Computed values

compound	symmetry	case	theory	remark	isotropic ⁶⁹Ga hyperfine coupling a [MHz]	axial ⁶⁹Ga hyperfine coupling b (A∥ = a + 2b) [MHz]
w-aluminium nitride	-	Ga_Al–S_N pair, charge 0, spin 1/2, about Cs symmetry, nucleus: Ga with 3 N at 1.96 to 1.97 Å, 1 S at 2.36 Å and 1 Al at 2.63 Å, part of the defect and with the most spin	DD-PBE0 on HSE06 geometries	the isotropic part lacks core polarization	1401	78.6
zinc-blende GaP	F-43m	Sn on P's site, charge +1, spin 1, about C3v symmetry, nucleus: Ga with 4 P at 2.35 to 2.38 Å, 5.98 Å from the atom with the most spin, mean of 6 alike	r²SCAN on HSE06 geometries	the ground state is unsure; the isotropic part lacks core polarization; in a test radical the isotropic part was over 25% off the all-electron value	5.12	3.30